At the HSE06 level, a Cu_{Si} center in silicon (defect charge +1, total spin 1, approximate point group C3v) (remark: the ground state is unsure) shows a net spin on all the Cu atoms of 0.35 electrons and a net spin on all the Si atoms of 1.65 electrons. At the rev-vdW-DF2 level, CH3N(CH3)CH2CHNCH3 adsorbed on the Si-terminated CoSi2(111) surface shows a shortest bond from adsorbate N to surface Si of 1.75 Å, a shortest bond from adsorbate C to surface Co of 2.10 Å, a longest C-N bond length within the adsorbate of 1.49 Å and a C-C bond length within the adsorbate of 1.53 Å. According to RPBE on r²SCAN geometries, Ni_{i} migration in TiTaN2 (I41/amd) (ordered alloy) (remark: not checked against measurements) has a migration barrier (along [100]) of 0.70 eV, a migration barrier (in all three dimensions) of 0.81 eV and a solution energy at the highest saddle (against bulk Ni) of 6.32 eV. At the ωB97M-V//r²SCAN+rVV10 level, SiHCl3 on fluorinated β-phase Ga2O3(010) with terminal and bridging F densities of 2.9 and 8.7 nm⁻² (molecularly adsorbed at 0.73 per nm²) (remark: not checked against measurements; the surface is metastable, as it has a lower form; at best metastable, as a reacted form is lower in r2SCAN+rVV10) shows an adsorption energy (negative if bound) of -0.83 eV. At the r2SCAN level, C_{i} migration in rhodium (path: the lowest for long-range travel) (remark: the same calculation in PBEsol missed its lab check) shows a migration volume (positive if pressure raises the barrier) of 2.9 Å³, a slope of the migration barrier with tensile biaxial strain in the (111) plane (minimum over orientations) of -236 meV/%, a slope of the migration barrier with tensile biaxial strain in the (111) plane (maximum over orientations) of -19 meV/% and a slope of the migration barrier with tensile strain under uniaxial stress along [100] of -20 meV/%. According to HSE06, (Li, Ta)-codoped w-GaN with Li on 12.5% and Ta on 12.5% of cation sites (σ = 0, monodomain, single SQS configuration, Ga36Li6Ta6N48) (remark: the same calculation in r2SCAN+rVV10 missed its lab check) has a piezoelectric constant d31 of -1.1 pm/V and a piezoelectric constant d15 of -2.2 pm/V. At the transition-state theory on rev-vdW-DF2//r²SCAN+rVV10 level, the reaction C6H4N3* + H2 → benzotriazole + H* at a full inhibitor layer of benzotriazole (bound by benzotriazole + OH* → C6H4N3* + H2O; 2.1 per nm²) on a-SiO2 with a surface OH coverage of 4.1 per nm² (1.45 nm² supercell, gas pressure 10 Pa) (remark: r2SCAN+rVV10 missed its lab check on layers' densities and losses; one patch of a glass that a learned potential made; the slab has a lower form) shows a log10 of the net rate per site in s⁻¹, ignoring competing reactions (150 °C) of -16.2, a log10 of the net rate per site in s⁻¹, ignoring competing reactions (250 °C) of -12.7, a log10 of the net rate per site in s⁻¹, ignoring competing reactions (350 °C) of -10.3 and a log10 of the net rate per site in s⁻¹, ignoring competing reactions (450 °C) of -8.5. According to ωB97M-V//ωB97X-D3(BJ), F⁻ formation from gas-phase OsF6⁻ by neutral loss of OsF5 (remark: not checked against measurements) has a dissociation energy at 0 K of 5.56 eV. At the r²SCAN with HSE06 band edges + a polaron self-interaction correction level, a Zn_{In} center in InAl7N8 (Cm) (ordered alloy) (remark: this method missed its lab check on levels) shows a zero phonon line (electron capture at charge 0) of 3.32 eV, a relaxation energy (electron capture at charge 0) of 0.53 eV, a mean phonon energy (electron capture at charge 0) of 76 meV, a lower bound on the Huang Rhys factor (electron capture at charge 0) of 6.9, a classical barrier to nonradiative capture (electron capture at charge 0) of 3.71 eV and an emission width at 300 K (electron capture at charge 0) of 0.50 eV. According to rev-vdW-DF2, solid In2(dmae)2(Me)4 (molecular crystal, space group Pccn, 4 formula units per primitive cell) has a density of 1.697 g/cm³, a shortest lattice constant of 10.200 Å, a middle lattice constant of 11.511 Å and a longest lattice constant of 15.539 Å. According to harmonic transition-state theory on r²SCAN+rVV10//rev-vdW-DF2, surface decomposition of SiClN(CH3)2* to SiN(CH3)2* + Cl* on the Si termination of Mo5Si3(110) (remark: the same calculation in rev-vdW-DF2 missed its lab check on barriers) has a log10 of the forward rate constant in s⁻¹ (200 °C) of 6.4, a log10 of the forward rate constant in s⁻¹ (300 °C) of 7.5, a log10 of the forward rate constant in s⁻¹ (400 °C) of 8.3 and a log10 of the backward rate constant in s⁻¹ (300 °C, per site at unit coverages) of 2.7. According to HSE06, a Se_{O} center in α-alumina (R-3c) (remark: this charge state isn't settled) has a distance from the Se atom to its nearest neighbour, Al (charge 0) of 2.15 Å and a displacement of the Se atom from the lattice site (charge 0) of 0.15 Å. At the CCSD(T)//PBE0-D3(BJ) level, the gas-phase reaction GeMe(OMe)3 → Ge(OMe)3 + Me shows a bond dissociation enthalpy at 298 K of 347.4 kJ/mol. At the PBEsol level, perovskite (SrTiO3)_4 containing 3 substitutional Ba at Sr positions (lowest arrangement found, (001) film clamped to the lattice of LaNiO3, space group P4mm, pseudocubic axes a ≤ b) (remark: the same calculation in PBEsol on the r2SCAN+rVV10 structure missed its lab check; for one orientation of the dopants) shows an optical permittivity along a of 5.94, an optical permittivity along b of 5.94 and an optical permittivity along c of 4.98. At the r2SCAN level, the recoil ejection of Cl from the surface of surface obtained by adding 2.8 Cl atoms per nm² to the bare (100) face of TiN (primary knock-on atom Cl in the topmost position, 1 Cl–Ti bond to the slab, directed along the normal toward vacuum, 0.71 nm² cell, 0 K) (remark: not checked against measurements) shows a frozen-atom removal energy (to take neutral Cl far away with every atom frozen) of 4.34 eV. At the PBEsol + transition-state theory with r²SCAN vibrations level, V_Rh-V_Si divacancy in rhodium silicide (P213) (remark: the same calculation in r2SCAN missed its lab check on diffusion in compounds; a lower path may exist) shows a log10 of the defect's own diffusion coefficient in cm²/s at 300 °C of -14.1. According to rev-vdW-DF2, molybdenum incorporated at one Si lattice site 4.6 Å beneath the NiSi2(111) surface (Si-terminated) (molybdenum relaxes away from the ideal site) has a height of Mo above the clean surface's top atoms of -2.24 Å, a displacement of Mo from the lattice site of 2.38 Å, a distance from Mo to the nearest Si of 2.45 Å, a distance from Mo to the nearest Ni of 2.73 Å, a Bader charge of Mo of 0.10 e and a largest displacement of a host atom of 0.30 Å. According to LAK ΔSCF on r²SCAN geometries, an In atom (neighbours O at 2.13, 2.18, 2.19 and 2.41 Å; H at 1.77 Å; nearest metal Zn at 3.23 Å; 1.77 Å from the defect) at an O vacancy holding one H (charge -1; as H on metal; the missing O was bonded to 2 In and 1 Ga; nearest metals In at 2.0 Å, In at 2.3 Å, Ga at 2.4 Å, Ga at 3.0 Å and Zn at 3.5 Å) in amorphous InGaZnO_x (In/Ga/Zn molar ratio 3/1/2) (remark: not checked against measurements; a learned potential made the glass; metals trap two of the electrons, and in HSE06 such forms are almost never as stable as charge +1; without the cell's charged background, about 0.2 eV higher per unit of positive charge) has a core-level In 3d binding-energy shift (relative to its element's mean in the defect-free film) of 0.19 eV. According to B2GP-PLYP-D3(BJ)//ωB97X-D3(BJ), O⁺ fragment ion production via e⁻ + IrOCl3 → IrCl3 + O⁺ + 2e⁻ in the gas phase (remark: not checked against measurements) has a thermochemical threshold energy at 0 K of 17.89 eV. According to r²SCAN+rVV10, a single Cu adatom on Ir(111) has a distance to the nearest Ir atom (at its lowest site) of 2.49 Å, a height above the clean surface's outermost atom (at its lowest site) of 1.93 Å, a Bader charge (at its lowest site) of 0.30 e, a magnitude of its Hirshfeld spin moment (at its lowest site) of 0.00 μB and an energy in the hcp hollow less that in the fcc hollow of 0.031 eV. At the r²SCAN+rVV10 level, a vacuum-separated HfO2 (001) slab containing 8 cation planes and constructed from the non-centrosymmetric orthorhombic structure (space group Pca2_1) (polar axis along c, bare slab, optimized in-plane lattice constants, areas and face labels from the as-cut cell and its polarization) (remark: not checked against measurements; the film left that phase as it relaxed, and what it became depends on the search) shows a mean bond length of O bound to 2 cations (at the polarization's positive face) of 2.00 Å, a mean Bader charge of O bound to 2 cations (at the polarization's positive face) of -1.26 e, a mean bond length of O bound to 3 cations (at the polarization's positive face) of 2.05 Å, a mean Bader charge of O bound to 3 cations (at the polarization's positive face) of -1.29 e, a mean bond length of O bound to 4 cations (at the polarization's positive face) of 2.22 Å and a mean Bader charge of O bound to 4 cations (at the polarization's positive face) of -1.37 e. At the r2SCAN level, N at the Σ5 (001) twist grain boundary in bcc Mo (interstitial, 2.01 solute atoms per nm²) shows a shortest N-Mo distance of 2.09 Å, a Bader charge of the N solute of -1.50 e and an expansion normal to the boundary, relative to the clean one of 0.07 Å. According to LAK on r²SCAN geometries, an O atom (bonded to 1 In and 2 Ga at 1.79 to 2.06 Å) in a-InGaO (In:Ga = 1:1) (quenched sample no. 2, free of defects) (remark: such values missed their lab check; a learned potential made the glass) has a quadrupole coupling C_Q of ¹⁷O of 4.55 MHz. According to r²SCAN on HSE06 geometries, Si_{N}–V_{N} in β-silicon nitride (charge -3, spin 1/2, on the N site with 3 Si at a mean 1.74 Å and the N site with 3 Si at a mean 1.74 Å, about C1 symmetry, nucleus: Si with 4 N at 1.69 to 1.75 Å, 5.23 Å from the atom with the most spin) has a net spin on the atom (in its Voronoi cell) of 0.013 electrons. At the PBEsol level, hexagonal wurtzite Zn0.67Mg0.33O with 2.08% anion-site Se doping (stress-free, Zn32Mg16O47Se SQS supercell, one configuration) (remark: not checked against measurements) shows a longitudinal sound speed along c at open circuit of 6.60 km/s. According to LDA, a 5-layer stack of MoS2 in AbA BcB CbC BcB CaC stacking (sites lettered from the bottom, anions in capitals) (remark: not checked against measurements; the LDA lacks long-range dispersion) has an interlayer binding energy (per interface) of 12.72 meV/Å². At the HSE06-D3//r²SCAN+rVV10 level, atomic N adsorbed on 4H-SiC(0001), with one OH on each top Si atom (coverage 1.02 per nm², reacted: NH (with H from the surface, on O)) (remark: not checked against measurements; an idealized termination; other products may be lower) shows a reactive adsorption energy from the gas (negative if exothermic) of -1.49 eV. According to harmonic transition-state theory on r²SCAN+rVV10//rev-vdW-DF2, bond cleavage in MoOCl* yielding MoO* and Cl* on the Mo/N-terminated (001) facet of β-phase Mo2N (remark: the same calculation in rev-vdW-DF2 missed its lab check on barriers; the saddle has no imaginary mode on a rigid slab) has a log10 of the forward rate constant in s⁻¹ (200 °C) of 0.4, a log10 of the forward rate constant in s⁻¹ (300 °C) of 2.6, a log10 of the forward rate constant in s⁻¹ (400 °C) of 4.2 and a log10 of the backward rate constant in s⁻¹ (300 °C, per site at unit coverages) of 10.9. According to a collision-limit estimate on ωB97M(2)//PBE0-D3(BJ), the gas-phase reaction WOF4(PH3) → WOF4 + PH3 (remark: not checked against measurements) has a log10 of an upper bound on the high-pressure rate constant in s⁻¹ (200 °C) of 11.0, a log10 of an upper bound on the high-pressure rate constant in s⁻¹ (300 °C) of 11.9 and a log10 of an upper bound on the high-pressure rate constant in s⁻¹ (400 °C) of 12.5. According to rev-vdW-DF2, atomic O on the Al/Co-terminated CoAl(110) surface (the most weakly bound atom of an adsorbed layer of 10.3 O atoms/nm² (7 per cell), with the others left on the surface, most stable site) (remark: magnetic, but relaxed without spin) has a vibrational frequency of O in the fixed host (lowest of three modes) of 268 cm⁻¹, a vibrational frequency of O in the fixed host (middle of three modes) of 488 cm⁻¹ and a vibrational frequency of O in the fixed host (highest of three modes) of 597 cm⁻¹. According to r2SCAN, the O-doped coincidence interface between Ru(0001) and Ti(0001) (Γ = 1/1.01 atoms/nm², 16:13 interface supercell, twisted by 13.9°, Ti lattice strained 2.2% and 2.2%) (remark: not checked against measurements; an idealized interface, with no sites tried inside the Ti; a lower structure may exist; the conductor would break within itself first) has a free-surface segregation energy from an interstitial site in bulk Ru (negative if bound) (solute on the Ru fracture surface) of -4.36 eV. According to ωB97M-V//ωB97X-D3(BJ), H atom loss from gas-phase NSi2H6⁻ to give SiH3NSiH2⁻ (parent molecule: disilylaminyl radical) (remark: not checked against measurements) has a dissociation energy at 0 K of 3.73 eV.